Within HSE06, orthorhombic CaSbO2I [Cmcm, orthorhombic] is found to have a calculated band gap of 3.6 eV.
Within r2SCAN, Cu15Al4Sn [P4/mmm] is found to have a calculated band gap of 0.0 eV.
orthorhombic Li2NpSe3 [Cmmm, orthorhombic] was studied in r2SCAN, where its calculated band gap equals 0.7 eV.
Within HSE06, La2SnTe [R-3m] is found to have a calculated band gap of 0.0 eV.
orthorhombic Ac2PuH8 [Immm, orthorhombic] was studied in HSE06 (remark: HSE06 closes the semilocal gap, though in our runs on magnetic salts it nearly always widened so narrow a gap, so its electrons may have settled in another state), where its calculated band gap equals 0.0 eV.
rhombohedral CsNa2SbCl6 [R3, rhombohedral] was studied in HSE06, where its calculated band gap equals 4.5 eV.
Within HSE06, KLiMgCl4 [P21/m] is found to have a calculated band gap of 6.3 eV.
Within HSE06, triclinic Ga(PHS3)(SH) [P1, triclinic] is found to have a calculated band gap of 3.4 eV.
tetragonal Ba2Ag3BiSb4 [P-4m2, tetragonal] was studied in r²SCAN+rVV10, where its calculated band gap equals 0.0 eV.
Within HSE06, monoclinic Ba5Sb8S17 [C2/c, monoclinic] is found to have a calculated band gap of 2.4 eV.
Within HSE06, triclinic C26H20N2O2S4 [P-1, triclinic] is found to have a calculated band gap of 1.3 eV.
Within r2SCAN, Mg7Zr [I4/mmm] is found to have a calculated band gap of 0.0 eV.